| Formula | Symmetry | System | Theory | Remark | Result | experimental value |
|---|---|---|---|---|---|---|
| (11-20) GaSe surface | P6<sub>3</sub>/mmc, hexagonal | slab thickness = 5.8 Å | PBE+SOC | - | calculated VBM–CBM gap 0.0 eV | bulk GaSe (phase not stated): band gap = 2.13 eV |
| Sn<sub>5</sub>SiGe<sub>6</sub> | P3m1, trigonal | - | DFT (PBEsol) | - | elastic stiffness coefficient c<sub>33</sub> 108.5 GPa; elastic stiffness coefficient c<sub>44</sub> 27.60 GPa; Poisson's ratio (Voigt–Reuss–Hill average) 0.264; hardness (Vickers, empirical estimate) 4.639 GPa | - |
| SiGe3 | P-4m2 | neutral Cu interstitial, 32-atom cell, Si-rich | r2SCAN+rVV10 | doubtful: it includes the strain energy of another functional's geometry | ΔE<sub>f</sub> 2.1 eV | - |
| O3-CoNaO<sub>2</sub> | R-3m, rhombohedral | neutral Na vacancy (V<sub>Na</sub>), relative to the pure elements, supercell of 28 atoms | DFT (PBEsol) | - | ΔE<sub>f</sub> 1.5 eV | - |
| bcc Nb | - | substitutional W impurity (W<sub>Nb</sub>), 1 out of 32 | DFT (PBEsol) | - | energy of substitution -0.1 eV | - |
| MoSeTe | R3m | - | PBE+D3(BJ) | - | directional harmonic mean hole mass ⟨1/m<sub>h</sub>*⟩⁻¹ 1.042 m_0 | - |
| Ga5AsSb4 | Imm2 | (100) surface, 4.3 Å film | DFT (PBE) | - | calculated VBM–CBM gap 1.0 eV | bulk GaAs0.2Sb0.8 (alloy, F-43m): band gap = 0.68 eV (polycrystal, 300 K, optical) |
| (10-10) WZ InP surface | - | slab thickness = 7.2 Å | DFT (PBEsol) | - | electron affinity (EA) 4.0 eV | InP (F-43m): electron affinity = 4.38 eV (p-type) |